DFT results

DFT (r2SCAN) gives the Mössbauer hyperfine parameters of 197Au in Ca5AuSn4 (P4/mmm) a quadrupole splitting (Au) of 1.51 mm/s, a field gradient Vzz (Au) of 14.2 ×10²¹ V/m² and a field gradient's asymmetry (Au) of 0.00.

DFT (r2SCAN) predicts that the Mössbauer hyperfine parameters of 197Au in CaPt2AuO6 (Cmmm) has a quadrupole splitting (Au) of 3.30 mm/s, a field gradient Vzz (Au) of 31.1 ×10²¹ V/m² and a field gradient's asymmetry (Au) of 0.10.

DFT (r2SCAN) predicts that the Mössbauer hyperfine parameters of 193Ir in Ir2Al8Ge (C2/m) has a quadrupole splitting (Ir) of -1.22 mm/s, a field gradient Vzz (Ir) of -7.63 ×10²¹ V/m² and a field gradient's asymmetry (Ir) of 0.47.

DFT (r2SCAN) gives the Mössbauer hyperfine parameters of 197Au in ordered Na2AuAs0.5P0.5 (Amm2) a quadrupole splitting (Au) of -5.38 mm/s, a field gradient Vzz (Au) of -49.1 ×10²¹ V/m² and a field gradient's asymmetry (Au) of 0.46.

DFT (r2SCAN) gives the Mössbauer hyperfine parameters of 197Au in WPd2Au (R-3m) a quadrupole splitting (Au) of 1.41 mm/s, a field gradient Vzz (Au) of 13.3 ×10²¹ V/m² and a field gradient's asymmetry (Au) of 0.00.

DFT (r2SCAN) gives the Mössbauer hyperfine parameters of 197Au in Ca3Au2Sn4 (C2/m) a quadrupole splitting (Au) of 2.47 mm/s, a field gradient Vzz (Au) of 22.7 ×10²¹ V/m² and a field gradient's asymmetry (Au) of 0.38.

DFT (r2SCAN) gives the Mössbauer hyperfine parameters of 193Ir in Ca3Ir2Si3 (Pnma) a quadrupole splitting (Ir) of 1.78 mm/s, a field gradient Vzz (Ir) of 10.4 ×10²¹ V/m² and a field gradient's asymmetry (Ir) of 0.82.

DFT (r2SCAN) predicts that the Mössbauer hyperfine parameters of 197Au in Sc8NiAu2 (C2/m) has a quadrupole splitting (Au) of -2.16 mm/s, a field gradient Vzz (Au) of -19.6 ×10²¹ V/m² and a field gradient's asymmetry (Au) of 0.49.

DFT (r2SCAN) predicts that the 193Ir Mössbauer spectrum of ZrRhIr (P63/mmc) has a quadrupole splitting (Ir) of -1.32 mm/s, a field gradient Vzz (Ir) of -8.53 ×10²¹ V/m² and a field gradient's asymmetry (Ir) of 0.00.

DFT (r2SCAN) gives the Mössbauer hyperfine parameters of 193Ir in Ca2IrGa7 (P-4m2) a quadrupole splitting (Ir) of -3.15 mm/s, a field gradient Vzz (Ir) of -20.4 ×10²¹ V/m² and a field gradient's asymmetry (Ir) of 0.00.

r2SCAN+rVV10 gives the Mössbauer hyperfine parameters of 197Au in AuSe6Cl2 (P-1) a quadrupole splitting (Au) of 2.18 mm/s, a field gradient Vzz (Au) of 20.5 ×10²¹ V/m² and a field gradient's asymmetry (Au) of 0.12.

DFT (r2SCAN) predicts that the Mössbauer hyperfine parameters of 197Au in Sr2Pd3Au (R-3m) has a quadrupole splitting (Au) of -3.47 mm/s, a field gradient Vzz (Au) of -32.7 ×10²¹ V/m² and a field gradient's asymmetry (Au) of 0.00.

DFT (r2SCAN) gives the Mössbauer hyperfine parameters of 193Ir in Hf2RuIr (Cmcm) a quadrupole splitting (Ir) of 2.90 mm/s, a field gradient Vzz (Ir) of 18.3 ×10²¹ V/m² and a field gradient's asymmetry (Ir) of 0.41.

DFT (r2SCAN) gives the Mössbauer hyperfine parameters of 197Au in Ce3Ru2Au2Si4 (Immm) a quadrupole splitting (Au) of 4.11 mm/s, a field gradient Vzz (Au) of 38.6 ×10²¹ V/m² and a field gradient's asymmetry (Au) of 0.15.

DFT (r2SCAN) predicts that the Mössbauer hyperfine parameters of 197Au in MgAuF6 (C2/c) has a quadrupole splitting (Au) of -3.14 mm/s, a field gradient Vzz (Au) of -29.6 ×10²¹ V/m² and a field gradient's asymmetry (Au) of 0.03.

DFT (r2SCAN) gives the Mössbauer hyperfine parameters of 197Au in SrAu2GaSn (I-4m2) a quadrupole splitting (Au) of -1.18 mm/s, a field gradient Vzz (Au) of -9.95 ×10²¹ V/m² and a field gradient's asymmetry (Au) of 0.85.

DFT (r2SCAN) predicts that the Mössbauer hyperfine parameters of 193Ir in SrPb2IrO6 (P2_1/c) has a quadrupole splitting (Ir) of -1.26 mm/s, a field gradient Vzz (Ir) of -8.09 ×10²¹ V/m² and a field gradient's asymmetry (Ir) of 0.26.

r2SCAN+rVV10 gives the Mössbauer hyperfine parameters of 197Au in Ba2NiAuAs2 (P-6m2) a quadrupole splitting (Au) of 4.81 mm/s, a field gradient Vzz (Au) of 45.4 ×10²¹ V/m² and a field gradient's asymmetry (Au) of 0.00.

r2SCAN+rVV10 predicts that the Mössbauer hyperfine parameters of 197Au in CsAuSnSe3 (C2/m) has a quadrupole splitting (Au) of -5.49 mm/s, a field gradient Vzz (Au) of -51.8 ×10²¹ V/m² and a field gradient's asymmetry (Au) of 0.07.

DFT (r2SCAN) predicts that the Mössbauer hyperfine parameters of 193Ir in YScIr2 (Cmmm) has a quadrupole splitting (Ir) of 1.22 mm/s, a field gradient Vzz (Ir) of 7.71 ×10²¹ V/m² and a field gradient's asymmetry (Ir) of 0.38.

DFT (r2SCAN) gives the Mössbauer hyperfine parameters of 197Au in Ba2CuAu6Ge (R-3m) a quadrupole splitting (Au) of -2.90 mm/s, a field gradient Vzz (Au) of -27.2 ×10²¹ V/m² and a field gradient's asymmetry (Au) of 0.22.

DFT (r2SCAN) gives the Mössbauer hyperfine parameters of 197Au in MgAu2F8 (I-4) a quadrupole splitting (Au) of -1.77 mm/s, a field gradient Vzz (Au) of -16.6 ×10²¹ V/m² and a field gradient's asymmetry (Au) of 0.11.

DFT (r2SCAN) predicts that the Mössbauer hyperfine parameters of 193Ir in Zr10Ir3Pt3 (P-62m) has a quadrupole splitting (Ir) of 0.32 mm/s, a field gradient Vzz (Ir) of 2.07 ×10²¹ V/m² and a field gradient's asymmetry (Ir) of 0.19.

DFT (r2SCAN) gives the Mössbauer hyperfine parameters of 193Ir in AgIrO3 (P-1) a quadrupole splitting (Ir) of -0.81 mm/s, a field gradient Vzz (Ir) of -5.23 ×10²¹ V/m² and a field gradient's asymmetry (Ir) of 0.08.

DFT (r2SCAN) predicts that the Mössbauer hyperfine parameters of 197Au in Au6SiBi2 (Fm-3m) has a quadrupole splitting (Au) of -1.01 mm/s, a field gradient Vzz (Au) of -9.53 ×10²¹ V/m² and a field gradient's asymmetry (Au) of 0.00.

DFT (r2SCAN) gives the Mössbauer hyperfine parameters of 197Au in Mg12Au2Ga5 (C2/m) a quadrupole splitting (Au) of -0.18 mm/s, a field gradient Vzz (Au) of -1.67 ×10²¹ V/m² and a field gradient's asymmetry (Au) of 0.06.

DFT (r2SCAN) predicts that the 193Ir Mössbauer spectrum of TiMnRuIr (F-43m) has a quadrupole splitting (Ir) of 0.37 mm/s, a field gradient Vzz (Ir) of 2.40 ×10²¹ V/m² and a field gradient's asymmetry (Ir) of 0.00.

r2SCAN+rVV10 predicts that the 197Au Mössbauer spectrum of AuRuF6 (C2/m) has a quadrupole splitting (Au) of -0.72 mm/s, a field gradient Vzz (Au) of -6.64 ×10²¹ V/m² and a field gradient's asymmetry (Au) of 0.41.

r2SCAN+rVV10 predicts that the Mössbauer hyperfine parameters of 197Au in Rb2AuH (Cmcm) has a quadrupole splitting (Au) of 2.09 mm/s, a field gradient Vzz (Au) of 19.6 ×10²¹ V/m² and a field gradient's asymmetry (Au) of 0.23.

DFT (r2SCAN) predicts that the Mössbauer hyperfine parameters of 193Ir in Sc4IrZn (F-43m) has a quadrupole splitting (Ir) of 3.69 mm/s, a field gradient Vzz (Ir) of 23.9 ×10²¹ V/m² and a field gradient's asymmetry (Ir) of 0.00.

DFT (r2SCAN) gives the Mössbauer hyperfine parameters of 197Au in CaAu2Sb (Pmmm) a quadrupole splitting (Au) of 3.89 mm/s, a field gradient Vzz (Au) of 35.9 ×10²¹ V/m² and a field gradient's asymmetry (Au) of 0.37.

DFT (r2SCAN) predicts that the Mössbauer hyperfine parameters of 193Ir in IrAu5Zn6 (C2/m) has a quadrupole splitting (Ir) of 0.77 mm/s, a field gradient Vzz (Ir) of 4.85 ×10²¹ V/m² and a field gradient's asymmetry (Ir) of 0.42.